Calculated properties

Formula	Space group	Functional	Theoretical energy gap [eV]
CsKSe	No. 216	MS2	2.27